Cd5 S1 Se1 Te3 [Cm], +4.5% biaxial strain in the (001) plane; Stillinger-Weber (force field); E(ε) − E(0) 28.07 meV atom⁻¹; average in-plane stress (σ<sub>xx</sub> + σ<sub>yy</sub>)/2 (tensile > 0) 3.133 GPa
Ti<sub>2</sub>TaNbNi<sub>2</sub>Si<sub>10</sub> [#139]; r²SCAN (remark: doubtful: it includes the strain energy of another functional's geometry); formation energy from the elements -0.19 eV per atom
kesterite-type Cu<sub>2</sub>ZnGeTe<sub>4</sub>; r²SCAN; average volume per atom 27.2 Å3/atom
InGa<sub>2</sub>NAs<sub>2</sub> [#44]; MACE-MPA-0 (machine-learned potential); average volume per atom 20.6 Å3/atom
WMoSe4 [P-6m2], P-6m2 order with 50% unlike pairs; HSE06+D3; crystal density 8.139 g/cc; average nearest-neighbour interatomic distance 2.510 Å; lattice parameter a 6.537 Å; unit-cell parameter c 13.14 Å
Nb11W [Immm], at 20 GPa; HISS; average DOS within approximately ±0.4 eV of the Fermi level 0.919 states/eV per atom
Nb3VO8 [Pmmm]; LDA; calculated E<sub>g</sub> 0.00 eV
Fe<sub>2</sub>AlS<sub>2</sub> [#139], at the lattice parameters of Fe<sub>2</sub>TlS<sub>2</sub>; SCAN; average DOS within approximately ±0.2 eV of the Fermi level 0.352 states/eV per atom
Au6GaBi [Pmm2]; PET-MAD-S 1.6 (machine-learned potential) (remark: doubtful: it relaxed to a cell whose proportions differ from the given one's by over 8%); average volume per atom 19.8 Å3/atom
PbBeSTe [#119]; r²SCAN; calculated lowest direct band-gap energy E<sub>dir</sub> 1.291 eV
Ti4FeRh [P4/mmm]; GGA-PBEsol; formation energy from the elements -0.45 eV per atom
2H-CuCrO<sub>2</sub>, under biaxial strain of +0.75% in the (0001) plane; r²SCAN; net magnetization 0.75 Bohr magnetons per atom